Simulation summary

Task: estimate the MS1 result for a neutral hydrogen interstitial defect in LaInF6 (No. 225) (supercell size: 32 atoms).
Answer: cell spin magnetic moment 1 μB

Q: What does r²SCAN give for F substituting for O (5-fold site) in Cs3ReO4 (Imm2) (1 in 16)?
A: The cell spin magnetic moment is 1 μB and the largest on-site spin moment is 0.428 μB.

Task: estimate the r²SCAN result for a scandium substitutional on titanium in TiCoPtAl (No. 160) (1-in-8 replacement) (remark: doubtful).
Answer: cell spin magnetic moment 0.127 μB and largest on-site spin moment 1.667 μB

Task: estimate the rVV10 result for Nb substituting for Sb (site 2 of 2) in hexagonal GeSb4Te7 (P-3m1) (1 in 16).
Answer: cell spin magnetic moment 2 μB and largest on-site spin moment 1.412 μB